DFT results

Within SG4, the NbW4Mo (100) surface [C2/m] (15.5 Å film) is found to have a work function φ of 4.21 eV. Within r2SCAN meta-GGA, the Co2PdNi4 (11-20) surface [R3m] (3.8 Å film) is found to have a work function φ of 4.40 eV.